cubic Sc3Se3S in I4_132 | HSE06 | calculated bandgap: 0.0 eV
triclinic NiCu3Fr2F10 in P-1 | HSE06 | calculated bandgap: 4.3 eV
monoclinic CeRb3Sb2Te6 in C2/m | r2SCAN+rVV10 | calculated bandgap: 1.0 eV
kukharenkoite-(Ce) (Ba2CeC3O9F) | HSE06 | calculated bandgap: 4.8 eV
triclinic FeK4O4 in P-1 | HSE06 | calculated bandgap: 2.6 eV
monoclinic HfCu2Li2S4 in C2/m | HSE06 | calculated bandgap: 1.2 eV
tetragonal SnNi2Ti2Sb in I-42d | HSE06 | calculated bandgap: 0.0 eV
ZnSnBiSb in R3m | HSE06 | calculated bandgap: 0.0 eV